Simulation summary

TaAu4 [I4/m] by BEEF-vdW → calculated band gap 0.00 eV
tetragonal Rh4Ru (001) surface [I4/m], 3.8 Å film by r²SCAN → calculated band gap 0.00 eV
rhombohedral Al3PtRu4Ti2 [R3m] by PBEsol → calculated band gap 0.00 eV
tetragonal Mg5S4Te [I4/m] by M06 → calculated band gap 3.75 eV
trigonal CNP2Ti4 (11-20) surface [P-3m1], 7.8 Å film by HSE06 → calculated band gap 0.00 eV
orthorhombic Ga2HfTi3 (110) surface [Pmc21], 9.5 Å film by HSE06 → calculated band gap 0.00 eV
BaSrCuGe [R3m], (11-20) surface, 8.6 Å film by r²SCAN → calculated band gap 0.00 eV
tetragonal BaFeLaO4 (100) surface [I4mm], 9.4 Å film by r²SCAN → calculated band gap 0.00 eV